amorphous HfO$_2$ surface with an OH density of 6.7 nm⁻², reaction O-H* + HfCpCl3 → O-HfCl3* + CpH (HfCpCl3 = trichloro(cyclopentadienyl)hafnium) at a full inhibitor layer of bis(dimethylamino)dimethylsilane (bound by SiMe2(NMe2)2 + H* → SiC4H12N* + C2H7N; 1.7 per nm²), less one molecule per cell,, supercell area of 1.19 nm²
functional: HSE06-D3(BJ)//r²SCAN+rVV10
remark: not checked against measurements; a higher saddle may lie on the way; an unconfirmed saddle; one patch of a glass that a learned potential made; other bonds change too
apparent activation energy relative to the separated reactants: -1.12 eV
activation barrier from the adsorbed state: 0.52 eV
ΔE$_{TS}$, inhibited minus uninhibited surface, each at its best site: 0.19 eV